DFT results

formula & symmetry & method & remark & result \\
\hline
Cu$_{5}$Si & P$\bar{6}$2m, hexagonal & DFT-r2SCAN & - & ω$_{p}$,mid/ω$_{p}$,max (principal values) 0.83; solar absorptance of a flat surface 28 %; daylight transmittance at a film thickness of 10 nm 34 %; plasmonic figure of merit −ε′/ε″ at 633 nm 1.01; reflectance R at λ = 633 nm 71 %; ΔR between polarizations at 633 nm 16 points \\
Na$_{3}$SrNiBi$_{5}$ & P2$_{1}$/m, monoclinic & DFT-r2SCAN & - & ω$_{p}$,mid/ω$_{p}$,max (principal values) 0.98; solar absorptance of a flat surface 34 %; daylight transmittance at a film thickness of 10 nm 63 %; plasmonic figure of merit −ε′/ε″ at 633 nm 2.25; reflectance R at λ = 633 nm 66 %; ΔR between polarizations at 633 nm 69 points \\
HfNb2S9 & P21/m & DFT-r2SCAN & - & ω$_{p}$,mid/ω$_{p}$,max (principal values) 0.33; solar absorptance of a flat surface 57 %; daylight transmittance at a film thickness of 10 nm 57 %; plasmonic figure of merit −ε′/ε″ at 633 nm 0.00; reflectance R at λ = 633 nm 41 %; ΔR between polarizations at 633 nm 35 points \\
Zr$_{2}$Ir & I4/mcm, tetragonal & DFT-r2SCAN & - & ω$_{p}$,mid/ω$_{p}$,max (principal values) 1; solar absorptance of a flat surface 41 %; daylight transmittance at a film thickness of 10 nm 20 %; plasmonic figure of merit −ε′/ε″ at 633 nm 0.00; reflectance R at λ = 633 nm 55 %; ΔR between polarizations at 633 nm 3 points \\
PoTe & Fm$\bar{3}$m, cubic & r²SCAN+rVV10 & - & ω$_{p}$,mid/ω$_{p}$,max (principal values) 1; solar absorptance of a flat surface 2 %; plasmonic figure of merit −ε′/ε″ at 350 nm 15.24; reflectance R at λ = 350 nm 96 %; ΔR between polarizations at 350 nm 0 points \\
Mg$_{2}$VCO$_{2}$ & I4/mmm, tetragonal & DFT-r2SCAN & - & ω$_{p}$,mid/ω$_{p}$,max (principal values) 1; solar absorptance of a flat surface 65 %; daylight transmittance at a film thickness of 200 nm 0.00 %; plasmonic figure of merit −ε′/ε″ at 555 nm 0.00; reflectance R at λ = 555 nm 24 %; ΔR between polarizations at 555 nm 1 points \\
Ti2Ta3 & R-3m & r²SCAN+rVV10 & - & ω$_{p}$,mid/ω$_{p}$,max (principal values) 0.94; solar absorptance of a flat surface 35 %; daylight transmittance at a film thickness of 10 nm 41 %; plasmonic figure of merit −ε′/ε″ at 633 nm 0.51; reflectance R at λ = 633 nm 54 %; ΔR between polarizations at 633 nm 11 points \\
Sc2TeS & P63/mmc & DFT-r2SCAN & - & ω$_{p}$,mid/ω$_{p}$,max (principal values) 1; solar absorptance of a flat surface 49 %; daylight transmittance at a film thickness of 10 nm 39 %; plasmonic figure of merit −ε′/ε″ at 633 nm 0.00; reflectance R at λ = 633 nm 48 %; ΔR between polarizations at 633 nm 6 points \\
1T-TaS$_{2}$ & - & DFT-r2SCAN & - & ω$_{p}$,mid/ω$_{p}$,max (principal values) 1; solar absorptance of a flat surface 55 %; daylight transmittance at a film thickness of 10 nm 58 %; plasmonic figure of merit −ε′/ε″ at 633 nm 0.15; reflectance R at λ = 633 nm 45 %; ΔR between polarizations at 633 nm 33 points \\
TiRu$_{3}$O$_{8}$ & Immm, orthorhombic & DFT-r2SCAN & - & ω$_{p}$,mid/ω$_{p}$,max (principal values) 0.70; solar absorptance of a flat surface 63 %; daylight transmittance at a film thickness of 10 nm 54 %; plasmonic figure of merit −ε′/ε″ at 633 nm 0.00; reflectance R at λ = 633 nm 27 %; ΔR between polarizations at 633 nm 22 points \\
Y$_{2}$Te$_{7}$ & Cmcm, orthorhombic & DFT-r2SCAN & - & ω$_{p}$,mid/ω$_{p}$,max (principal values) 1; solar absorptance of a flat surface 41 %; daylight transmittance at a film thickness of 10 nm 68 %; plasmonic figure of merit −ε′/ε″ at 633 nm 1.70; reflectance R at λ = 633 nm 65 %; ΔR between polarizations at 633 nm 60 points \\
AgCuHgGeTe4 & I-4 & r²SCAN+rVV10 & only rough, in a semimetal & ω$_{p}$,mid/ω$_{p}$,max (principal values) 1 \\